Ba₃Sr₃Ca [No. 12] | r²SCAN | Ba 5d PDOS at EF (states/eV/Ba atom): 1.12 | Sr 4d PDOS at EF (states/eV/Sr atom): 0.81 | Ca 3d PDOS at EF (states/eV/Ca atom): 0.53